First-principles data

Calculations on the (11-20) surface of TaNb2N3 (P-6m2) (8.8 Å film) with DFT (r2SCAN) yield an E_vac − E_F of 4.3 eV. Calculations on a niobium monoxide(110) slab (Pm-3m) (t_film = 9.9 Å) with DFT-PBE yield an E_vac − E_F of 3.2 eV.